DFT results

Ti in an interstitial position in hexagonal gallium(III) nitride (charge +1, spin 3/2, about C3v symmetry, nucleus: Ga with 4 N at 1.95 to 1.96 Å, 3.8 Å from the atom with the most spin, mean of 3 alike) was studied in PBEsol on HSE06 geometries (remark: the ground state is unsure), where its nuclear quadrupole coupling constant (NQCC) of gallium-69 equals -2.98 MHz and its site spin magnetisation (Voronoi-cell integration) equals 0.013 electrons.